In the lab, CuN3 (I41/a) shows a band gap of 4.17 eV. We ran DD-r²SCANH with spin-orbit coupling on CuN3 (I41/amd, no. 141) and found that its calculated energy band gap is 2.1 eV. We ran phonons alone in r²SCAN, at 300 K on BaMg5Sn2 (Immm, no. 71) and found that its r2SCAN electron mean free path at 300 K is 9.2 nm. We ran r²SCAN+rVV10 with HSE06 band edges on P63/mmc MoSe2(0001) on I-42d ZnCN2(110) and found that its barrier height for holes going from MoSe2 to ZnCN2 is 2.04 eV and its barrier height for electrons going from ZnCN2 to MoSe2 is -1.48 eV. We ran r²SCAN+rVV10 on P42/mnm MgF2(110) on F-43m ZnS(110) and found that its work of interfacial separation is 0.305 J/m², its shortest film–substrate distance is 2.13 angstrom and its interface dipole is -0.277 eV. We ran r²SCAN+rVV10 with HSE06 band edges on P-3m1 MgAl2C2(10-11) on Fd-3m Si(111), fit 2 and found that its barrier height for holes going from MgAl2C2 to Si is -0.907 eV and its barrier height for electrons going from Si to MgAl2C2 is 0.503 eV. When Ni(001) on WO3(001) is calculated with r²SCAN+rVV10, the interfacial separation is 1.46 angstrom. When Hf3Y on a-HfO2 is calculated with r²SCAN with HSE06 band edges (remark: a learned potential made the glass; doubtful), the hole barrier height is 4.53 eV. When NiGe(001) on a CsS(010) substrate is calculated with r²SCAN+rVV10 (remark: this method failed a lab check: work of separation), the work of interfacial separation is 0.675 J/m². When Pnna BiNbO4(010) on Cmcm Ta3N5(001), fit 2 is calculated with r²SCAN+rVV10 with HSE06 band edges, the barrier height for holes going from BiNbO4 to Ta3N5 is -1.63 eV and the barrier height for electrons going from Ta3N5 to BiNbO4 is 0.273 eV. We ran HSE06 with r²SCAN's spin-orbit shift on LaOI on PbFI and found that its calculated band gap of PbFI is 2.77 eV and its calculated band gap of LaOI is 4.50 eV. When Pbam Bi2Al4O9(010) on Fm-3m CaF2(110) is calculated with r²SCAN+rVV10, the work of interfacial separation is 0.515 J/m², the shortest film–substrate distance is 2.45 angstrom and the interface dipole is -0.306 eV. When the AlGaSb (Al content 25%)/Al0.375Ga0.625As0.375Sb0.625 interface on a (001) GaSb substrate is calculated with HSE06 + SOC, the barrier height for holes going from Al0.25Ga0.75Sb to Al0.375Ga0.625As0.375Sb0.625 is 0.137 eV and the calculated band gap of Al0.25Ga0.75Sb is 0.880 eV. We ran r²SCAN+rVV10 on Cmc21 MoP2(021) on C2/c Y2MoO6(100) (remark: this method failed a lab check: work of separation) and found that its work of interfacial separation is 1.36 J/m². We ran r²SCAN+rVV10 with HSE06 band edges on Fm-3m HgF2(111) on Fm-3m CaF2(111) and found that its barrier height for holes going from HgF2 to CaF2 is 1.12 eV and its barrier height for electrons going from CaF2 to HgF2 is -5.89 eV. When the V/InGaAs2(110) interface is calculated with r²SCAN with HSE06 band edges (remark: this method failed a lab check: a barrier's change between two contacts on one III–V crystal; this method failed a lab check: a barrier's change between two nitrides or other such compounds on Si or Ge), the electron barrier height is 0.00273 eV and the hole barrier height is 0.516 eV. When Al(100) on a Ta2O5(100) substrate, lattice match 2 is calculated with r²SCAN+rVV10, the shortest film–substrate distance is 1.86 angstrom and the interface dipole is -0.119 eV. We ran r²SCAN on ZrCuSiP (P4/nmm, no. 129) and found that its shear modulus G is 97 GPa and its Young's modulus is 237 GPa. We ran r²SCAN+rVV10 with HSE06 band edges on Sr3Sn2O7(100) grown on ZnIn2Se4(100) and found that its barrier height for holes going from Sr3Sn2O7 to ZnIn2Se4 is 0.456 eV and its barrier height for electrons going from ZnIn2Se4 to Sr3Sn2O7 is 2.77 eV. We ran r²SCAN on AgHf on a-ZrO2 (remark: a learned potential made the glass) and found that its Φm,vac (separated metal slab) is 3.68 eV and its unrelaxed W_sep is 2.64 J/m². We ran r²SCAN+rVV10 with HSE06 band edges on CsF(110) grown on Lu2O3(110) and found that its barrier height for holes going from CsF to Lu2O3 is -2.38 eV and its barrier height for electrons going from Lu2O3 to CsF is -0.746 eV. We ran HSE06 + SOC on the ZnSe/AlGaAs (Al content 75%) interface on a (110) Ge substrate and found that its barrier height for holes going from ZnSe to Al0.75Ga0.25As is -0.640 eV, its calculated band gap of ZnSe is 2.32 eV and its calculated band gap of Al0.75Ga0.25As is 1.95 eV. We ran r²SCAN+rVV10 with HSE06 band edges on monolayer SnSe on Al(111) (remark: this method failed a lab check: a barrier's change between two contacts, against spectra) and found that its electron barrier height is 0.618 eV and its hole barrier height is 0.927 eV. When ilmenite-type CaSnO3(0001) grown on CaMg2Sb2(0001) is calculated with r²SCAN+rVV10 with HSE06 band edges, the barrier height for holes going from CaSnO3 to CaMg2Sb2 is -4.99 eV and the barrier height for electrons going from CaMg2Sb2 to CaSnO3 is -1.36 eV. We ran r²SCAN+rVV10 on BaAgSb(11-20) on a tetragonal GeO2(100) substrate and found that its work of interfacial separation is 0.745 J/m², its shortest film–substrate distance is 2.29 angstrom and its interface dipole is -2.48 eV. When P-62m CaAgP(10-10) on P4/nmm BaZrN2(001) is calculated with r²SCAN+rVV10 with HSE06 band edges, the barrier height for holes going from CaAgP to BaZrN2 is 1.16 eV and the barrier height for electrons going from BaZrN2 to CaAgP is -0.678 eV. We ran r²SCAN+rVV10 with HSE06 band edges on P-1 HfZrO4(110) [baddeleyite (110)] on P4/nmm NaMgAs(101) and found that its barrier height for holes going from HfZrO4 to NaMgAs is -3.02 eV and its barrier height for electrons going from NaMgAs to HfZrO4 is 0.594 eV. We ran r²SCAN+rVV10 with HSE06 band edges on TiO2(100) [P42/mnm] grown on KBr(100) and found that its barrier height for holes going from TiO2 to KBr is -0.878 eV and its barrier height for electrons going from KBr to TiO2 is -3.02 eV. We ran r²SCAN+rVV10 on YB4(100) on a Pb3O4(110) substrate (remark: this method failed a lab check: work of separation) and found that its work of interfacial separation is 1.07 J/m². We ran r²SCAN+rVV10 on Na3OCl(100) on an InGaSb2(100) [zincblende (110)] substrate, lattice match 4 and found that its work of interfacial separation is 1.08 J/m², its shortest film–substrate distance is 1.82 angstrom and its interface dipole is -2.51 eV. We ran r²SCAN+rVV10 on Fm-3m SrTe(100) on Fm-3m Mg2Sn(110) and found that its work of interfacial separation is 0.688 J/m², its shortest film–substrate distance is 3.10 angstrom and its interface dipole is -1.35 eV. When Fm-3m Pt(100) on P4/nmm LaCuOSe(102) is calculated with r²SCAN+rVV10 (remark: this method failed a lab check: work of separation), the work of interfacial separation is 2.07 J/m². We ran r²SCAN+rVV10 on ZrSiO4(100) on an InAs(110) substrate and found that its work of interfacial separation is 0.882 J/m², its shortest film–substrate distance is 2.19 angstrom and its interface dipole is 0.145 eV.